{"formula": "GaCaN", "sg": "P4/nmm, no. 129", "xc": "r2SCAN meta-GGA", "formation enthalpy [eV per atom]": -0.9}